Calculated properties

When Ir4SiGe (space group Pmn21) is calculated with SevenNet-0 (machine-learned potential) (remark: doubtful: it relaxed to a cell whose proportions differ from the given one's by over 8%), the bulk modulus B0 is 197 GPa.